| formula | symmetry | case | method | remark | result |
|---|---|---|---|---|---|
| Pt3Cu4Zn | Immm, orthorhombic | - | r2SCAN | - | mean atomic volume 13 Å³/atom |
| CaGdHg2 | Fm-3m, cubic | gap: HSE06 | an index that was given by hand | with an index that was given by hand | mask-induced best-focus difference between two pitches 14.1 nm; thickness giving an optical density (OD) of 3 at a wavelength of 193 nm 100 nm; dense L/S contrast of the mask 96.0 %; refractive index n of the film at 193 nm 0.98; k_film(193 nm) 1.12 |
| (112) Pa3Ru7P4 surface | C2/m, monoclinic | - | r2SCAN | - | E_surf 1.7 J m⁻² |
| PrLuO3 perovskite | - | - | r2SCANh | without LO-TO splitting | top zone-centre optical mode 646 cm⁻¹ |
| ScTi4N5 | C2/m, monoclinic | - | anisotropic Eliashberg theory in PBEsol | - | anisotropic Eliashberg Tc 4.4 K |
| Sb2Se2S | R-3m | - | G0W0 from HSE06 with spin-orbit coupling | - | signed inversion gap at the G0W0 level (negative when bands are inverted) 0.37 eV; classification margin from one-shot GW 0.37 eV |
| Ga4SnSb2Te | I-42m, tetragonal | - | HSEsol | - | enthalpy of formation -0.2 eV per atom |
| TiMo | Pm-3m | no spin | r2SCAN | - | mean atomic volume 16 Å³/atom |
| Na3BS3 (sodium orthothioborate) | C2/c, monoclinic | - | BSE on r2SCAN | - | S K-edge XLD 0.22 Mb; redshift of the first sulfur K-edge peak from the conduction band onset by the Bethe-Salpeter equation 2.1 eV |
| (010) Ga2AlN3 surface | Cmc2_1, orthorhombic | - | r2SCAN | - | E_surf 2.0 J m⁻² |
| Dy5Co2Au | I4/mcm, tetragonal | - | r2SCAN | 4f moments left out | magnetic moment 0.0 μB per atom |
| Cu3AsS4 | P-43m, cubic | - | r2SCAN | - | 300 K resistivity of 8-nm-wide square nanowires from r2SCAN, corrected for spin-orbit interaction where applicable 123.7 micro-ohm cm; τ_Drude (300 K, r2SCAN, SOC-corrected where applicable) 15.0 fs; phonon-limited resistivity at 77 K from the Ziman formula (r2SCAN, including any spin-orbit correction) 10.38 micro-ohm cm; Drude plasma energy at the r2SCAN level, with any correction for the spin-orbit interaction 2.13 eV; relative increase in electron-phonon resistivity with temperature at 300 K in r²SCAN (spin-orbit correction included, if any) 0.372 % per K; ratio of worst-direction to best-direction resistivity in r2SCAN, after any SOC correction 1.00 |